Simulation summary

PBEsol run on CdLaPd in P-62m, hexagonal finished: density = 8.596 g/cm³, mean distance to the nearest neighbour = 2.920 Å, lattice constant a = 7.645 Å, lattice constant c = 4.096 Å, mean distance from the La site to its 11 nearest neighbours = 3.254 Å
PBE run on Ge3C in P-4m2, tetragonal finished: density = 5.451 g/cm³, mean distance to the nearest neighbour = 2.189 Å, lattice constant a = 3.642 Å, lattice constant c = 5.281 Å, mean distance from the C site to its 4 nearest neighbours = 2.122 Å
rev-vdW-DF2 run on Sn2Sb2O5 in P-3m1, trigonal finished: density = 6.445 g/cm³, mean distance to the nearest neighbour = 2.373 Å, lattice constant a = 3.555 Å, lattice constant c = 13.21 Å, mean distance from the Sn site to its 6 nearest neighbours = 2.514 Å
PBEsol run on NiMo in P4/mmm, tetragonal finished: density = 10.11 g/cm³, mean distance to the nearest neighbour = 2.600 Å, lattice constant a = 2.600 Å, lattice constant c = 3.759 Å, mean distance from the Mo site to its 12 nearest neighbours = 2.619 Å
rev-vdW-DF2 run on NbW3Te8 in P-6m2, hexagonal finished: density = 8.872 g/cm³, mean distance to the nearest neighbour = 2.760 Å, lattice constant a = 3.580 Å, lattice constant c = 28.08 Å, mean distance from the Te site to its 3 nearest neighbours = 2.760 Å
r2SCAN run on Mg5Se2Te3 in C2/m finished: density = 4.592 g/cm³, mean distance to the nearest neighbour = 2.783 Å, lattice constant a = 12.84 Å, lattice constant b = 5.778 Å, lattice constant c = 9.099 Å, β of the conventional cell = 134.8 °
PBEsol run on NbO2 in I4/mmm, tetragonal finished: density = 5.196 g/cm³, mean distance to the nearest neighbour = 1.940 Å, lattice constant a = 8.927 Å, lattice constant c = 4.007 Å, mean distance from the Nb site to its 4 nearest neighbours = 1.968 Å [expt.: NbO2 (I41/a): density 5.9 g/cm³ (X-ray)]
PBEsol run on CaPbNb2O6 in Amm2, orthorhombic finished: density = 6.913 g/cm³, mean distance to the nearest neighbour = 2.128 Å, lattice constant a = 4.048 Å, lattice constant b = 7.916 Å, lattice constant c = 7.932 Å, shortest distance from Pb to another atom = 2.593 Å